Simulation summary

polar orthorhombic (Pca21) HfO2 with Y on 12.5% of the cation sites and compensating vacancies on 3.12% of the O sites, 0% biaxial strain relative to the polar phase's (001) plane, lowest-energy orientation for this phase, one Hf28Y4O62 SQS cell
functional: HSE06 on r²SCAN+rVV10 geometries
remark: not checked against measurements
calculated electronic band gap (counting any defect levels): 5.43 eV